bixbyite In₂O₃ in No. 206, complex of F at an interstitial site and F at an interstitial site, charge -1, spin 1/2, about C1 symmetry, nucleus: In with 1 F at 2.16 Å and 6 O at 2.16 to 2.26 Å, 2.16 Å from the atom with the most spin / DD-PBE0 on HSE06 geometries (remark: the isotropic part lacks core polarization) / isotropic part of the ¹¹⁵In hyperfine interaction -69.0 MHz / anisotropic ¹¹⁵In hyperfine interaction constant b (A∥ = a + 2b) -1.50 MHz
GaInO₄Zn in No. 10, N at the O position, Ga and Zn ordered in rows, charge 0, spin 1/2, on the O site with 2 Ga and 2 Zn at a mean 2.03 Å, about Cs symmetry, nucleus: In with 6 O at 2.14 to 2.22 Å, 3.22 Å from the atom with the most spin / DFT-HSE06 (remark: the isotropic part lacks core polarization) / isotropic part of the ¹¹⁵In hyperfine interaction -25.6 MHz / anisotropic ¹¹⁵In hyperfine interaction constant b (A∥ = a + 2b) -0.27 MHz